First-principles data

Cs2(H3PO4)(SeO4) (P21/c) by GW (G0W0 from r2SCAN) -> computed VBM–CBM gap 8.26 eV
Ge3S5 (C2221) by r2SCAN+rVV10 -> magnetic moment 0.00 μB/atom
Mg2Pd3F15 (magnesium palladium fluoride) (P-1) by DFT-r2SCAN (remark: the magnetic order is undecided) -> maximum atomic magnetic moment μ_max 1.26 μ_B, magnetisation μ0M 0.05 T
TmFePt6 intermetallic (P4/mmm), (112) slab by DFT-r2SCAN -> specific surface energy 1.80 J/m^2
Ba2CuNbO6 (barium copper niobium oxide) (I41/amd) by DFT-r2SCAN -> magnetic moment 0.00 μB/atom
Ag2ScAlO4 (P2/m) by DFT-HSE06 -> computed direct band gap 3.25 eV, computed E_gap with SO coupling 2.97 eV
VN (vanadium nitride) (P63/mmc) by DFT-r2SCAN -> maximum atomic magnetic moment μ_max 0.90 μ_B, magnetisation μ0M 0.00 T, magnitude of the spin polarization at the Fermi level 0.00 %, energy of the lowest non-ferromagnetic order relative to the ferromagnetic state -44 meV per magnetic atom
RhOSe (P-3m1) by r2SCAN+rVV10 -> mean atomic volume 16.4 Å^3/atom